Computed values

Calculations on a C atom (bonded to 3 H and C; one of 4 alike) of intact adsorbed Si(OEt)4 on dried amorphous SiO2, with strained, exposed Si and 1.4 free OH per nm² (coverage 0.69 per nm²) with HSE06 ΔSCF on r2SCAN+rVV10 geometries (remark: its lab check passed, but had no case like this; one small patch, and a learned potential made the glass; the surface is metastable, as it has a lower form; at best metastable, as a reacted form is lower) yield a binding energy E_b of the carbon 1s level with respect to the vacuum level of the surface without adsorbates (calibrated to one measured line) of 291.02 eV.
Calculations on a C atom (in C2H6Al; bonded to 3 H and Al; C-Al 1.96 Å) of the adsorbed product of the step O-H* + AlMe3 → O-AlMe2* + CH4 on hydroxylated monoclinic HfO2(-111), with 2.3 terminal OH, 2.3 bridging OH and 2.3 H2O per nm² (coverage 0.76 per nm²) with PBEsol ΔSCF on r2SCAN+rVV10 geometries (remark: its lab check passed, but had no case like this; the product may have lower forms) yield a binding energy E_b of the carbon 1s level with respect to the vacuum level of the surface without adsorbates (calibrated to one measured line) of 288.12 eV.